[DFT (r2SCAN)] hexagonal Ca3 Ga4 Ge2 (space group P-62m): wavelength of the reflectance dip = 670 nm, minimum reflectance of the dip = 57 %
[DFT (r2SCAN)] orthorhombic Lu2 Ni1 Sn6 (space group Cmmm): wavelength of the reflectance dip = 460 nm, minimum reflectance of the dip = 55 %
[DFT (r2SCAN)] orthorhombic Rh1 Sc3 (space group Pnma): wavelength of the reflectance dip = 460 nm, minimum reflectance of the dip = 42 %
[r2SCAN+rVV10] Ag3SF6 (space group Cmc21): wavelength of the reflectance dip = 390 nm, minimum reflectance of the dip = 11 %
[DFT (r2SCAN)] orthorhombic Cu1 Y1 Zn4 (space group Pmma): wavelength of the reflectance dip = 560 nm, minimum reflectance of the dip = 56 %
[DFT (r2SCAN)] tetragonal Cr2 Si2 Yb1 (space group I4/mmm): wavelength of the reflectance dip = 440 nm, minimum reflectance of the dip = 42 %
[DFT (r2SCAN)] hexagonal Al2 Ir3 Y1 (space group P6/mmm): wavelength of the reflectance dip = 650 nm, minimum reflectance of the dip = 56 %
[DFT (r2SCAN)] orthorhombic In5 Mg1 Sc2 (space group Amm2): wavelength of the reflectance dip = 440 nm, minimum reflectance of the dip = 55 %
[DFT (r2SCAN)] Zn3GaAl12 (space group P4/mmm): wavelength of the reflectance dip = 720 nm, minimum reflectance of the dip = 77 %
[DFT (r2SCAN)] Ti5InSb2 (space group I4/mcm): wavelength of the reflectance dip = 470 nm, minimum reflectance of the dip = 40 %
[DFT (r2SCAN)] Ca2MgGa4Al3 (space group P-4m2): wavelength of the reflectance dip = 680 nm, minimum reflectance of the dip = 52 %
[DFT (r2SCAN)] tetragonal Co2 Ga5 Hf1 (space group I4/mmm): wavelength of the reflectance dip = 440 nm, minimum reflectance of the dip = 47 %
[DFT (r2SCAN)] tetragonal Ir12 Ta1 Ti3 (space group P4/mmm): wavelength of the reflectance dip = 740 nm, minimum reflectance of the dip = 47 %
[DFT (r2SCAN)] ScFePt2 (space group P4/mmm): wavelength of the reflectance dip = 630 nm, minimum reflectance of the dip = 51 %
[r2SCAN+rVV10] monoclinic As3 Bi1 La6 P2 (space group C2/m): wavelength of the reflectance dip = 530 nm, minimum reflectance of the dip = 31 %
[DFT (r2SCAN)] CsCu4S3 (space group P4/mmm): wavelength of the reflectance dip = 720 nm, minimum reflectance of the dip = 9 %